Computed values

| Crystal | Symmetry | Method | Field gradient Vzz (Ni) [×10²¹ V/m²] | Field gradient's asymmetry (Ni) | Quadrupole coupling size (Ni) [MHz] | Highest NQR line (Ni) [MHz] |
|---|---|---|---|---|---|---|
| NiMn$_{3}$Cr$_{8}$S$_{16}$ | R3m | r²SCAN | -6.73 | 0.00 | 26.4 | 13.2 |